Simulation summary

Co (space group Fm-3m), solute Sn on the (111) surface, unreconstructed, with the B step (close-packed, with a triangular microfacet), on the vicinal (332) surface with terraces 11.3 Å wide, one Sn per 7.3 Å of step, with Sn in place of a top-layer Co atom in the terrace's middle / DFT (PBEsol) / Sn magnetic moment 0.1 μ_B